DFT results

| crystal | symmetry | theory | C33 [GPa] | C44 [GPa] | aggregate compressional wave velocity VP [km/s] | transverse elastic wave velocity in the polycrystal [km/s] | Debye characteristic temperature from elastic data [K] |
|---|---|---|---|---|---|---|---|
| YIrF6 | R-3, #148 | GGA-PBEsol | 35.08 | 24.62 | 2.266 | 1.688 | 212.2 |